DFT results

monoclinic C3In2 in C2/m; DFT-PBEsol; density of states within about 0.2 eV of the Fermi level: 0.099 states/eV per atom
ZrTiZn4 in Pmmm; HSE03; calculated band gap: 0.00 eV
monoclinic N3VZr2 in C2/m; DFT-PBEsol; calculated band gap: 0.00 eV
Sc2PdAg in P4/mmm; DFT-PBEsol; bulk modulus: 105 GPa
ReSSe in P3m1; DFT-r2SCAN (remark: doubtful: it includes the strain energy of another functional's geometry); energy of formation: -0.24 eV/atom
rhombohedral CGe8Si7 in R3m; DFT-HSE06; calculated band gap: 0.00 eV
orthorhombic AsInO4 in Cmcm; DFT-PBEsol; hole mass (harmonic mean over directions): 1.664 m_e; shear modulus (Hill average): 40.88 GPa; Young's modulus (Hill average): 104.2 GPa; Poisson's ratio (Hill average): 0.275; longitudinal speed of sound in a polycrystal: 4.965 km/s
rhombohedral Mo2N in R-3m, at 2 GPa; DFT-r2SCAN; change in volume: -0.599 %
rhombohedral S2Sn in R-3m, +4.5% uniaxial strain along [1-100], other dimensions held; rVV10; lowest optical phonon at the zone centre (negative if imaginary): 22.10 cm⁻¹
monoclinic KRbS2Tl2 in Pm; DFT-r2SCAN; static permittivity: 9.6
tetragonal AgAuSn in I4mm; PET-MAD-S 1.6 (machine-learned potential); volume: 20.1 Å³/atom
tetragonal AgPdY2 in P4/mmm, -2% biaxial strain in the (110) plane; DFT (LDA); volume: 20.7 Å³/atom